{"formula": "(101)-oriented α-cristobalite SiO2 with 4.9 × 10¹⁴ surface Si-CH3 groups/cm²", "case": "O atom (bonded to C and Si of the surface) of reacted atomic O (turned into CH3O (with CH3 from the slab, on Si)), coverage 0.61 per nm²", "xc": "HSE06 ΔSCF on r²SCAN+rVV10 geometries", "remark": "its lab check passed, but had no case like this; other products may be lower", "O 1s XPS peak position on a binding-energy scale zeroed at the adsorbate-free surface's vacuum level and calibrated with one measured line [eV]": 537.26, "XPS chemical shift of O 1s from the substrate component [eV]": 0.51}